1. O_N near the Al₂O₃/GaN(0001) interface, in GaN, 3.5 Å from interface 2 (GaN (000-1), N face, against Al₂O₃), 4 Ga neighbours: HSE06 hybrid DFT (remark: one site in one model; shallow levels aren't counted) stable charge across the gap of GaN 1 e